Simulation summary

Calculations on monoclinic BiNaCs2Br6 in P21/c with r²SCAN+rVV10 yield a hole effective mass at 6° from the c* axis of 2.3 mₑ, a b-axis hole mass mh,b of 3.8 mₑ and an effective hole mass along a direction 6° from the a axis of 4.4 mₑ. Calculations on C24H24N2O2 in P-1 with r²SCAN+rVV10 yield a hole effective mass at 16° from [101] of 2.5 mₑ, a hole effective mass at 29° from [10−1] of 5.2 mₑ and a hole effective mass mh* at 22° from the b* axis of 14 mₑ. Calculations on orthorhombic La2LiNaS4 in Imma with r²SCAN yield a m*h,a of 1.9 mₑ, a c-axis hole effective mass of 2.4 mₑ and a b-axis hole mass mh,b of 2.9 mₑ. With r²SCAN+rVV10, we obtain for triclinic C24H40N2O12 in P-1 a hole effective mass at 13° from the b axis of 3.3 mₑ and a hole effective mass at 18° from the normal to the bc plane of 5.1 mₑ. Calculations on BaSrCd2O2S2 in P3m1 with r²SCAN yield an in-plane (ab) hole effective mass of 1.7 mₑ and a c-axis hole effective mass of 2.2 mₑ. Calculations on tetragonal InZn2NaTe4 in I-42m with r²SCAN+rVV10 yield an in-plane (ab) hole effective mass of 0.74 mₑ and a c-axis hole effective mass of 0.80 mₑ. Calculations on Ce2HS2F in P-6m2 with r²SCAN yield an in-plane (ab) hole effective mass of 21 mₑ and a c-axis hole effective mass of 49 mₑ. With r²SCAN+rVV10, we obtain for tetragonal Pb4Te3S in P4/mmm an in-plane (ab) hole effective mass of 0.18 mₑ and a c-axis hole effective mass of 0.22 mₑ. With r²SCAN+rVV10, we obtain for Tl3CeBi3S8 in R-3m an in-plane (ab) hole effective mass of 0.36 mₑ and a c-axis hole effective mass of 0.60 mₑ. With r²SCAN+rVV10, we obtain for monoclinic ZrTb2K2Se6 in C2/m a b-axis hole mass mh,b of 0.41 mₑ, a m*h,a of 0.47 mₑ and a hole effective mass mh* normal to the (001) plane of 8.3 mₑ. Calculations on orthorhombic V2O3F in Amm2 with r²SCAN+U yield a c-axis hole effective mass of 1.8 mₑ, a b-axis hole mass mh,b of 2.0 mₑ and a m*h,a of 20 mₑ. Calculations on orthorhombic MoZr2CeO8 in Cmmm with r²SCAN+U yield a m*h,a of 6.4 mₑ, a b-axis hole mass mh,b of 8.4 mₑ and a c-axis hole effective mass of 23 mₑ.